Computed values

r2SCAN+rVV10 run on orthorhombic Rb2GdCl5 in Pnma finished: Rb-site Vzz = -2.06 ×10²¹ V/m², asymmetry parameter η of the Rb EFG tensor = 0.99, magnitude of CQ(Rb) = 6.65 MHz, max. NQR freq. (Rb) = 3.83 MHz, Gd-site Vzz = -8.73 ×10²¹ V/m², asymmetry parameter η of the Gd EFG tensor = 0.03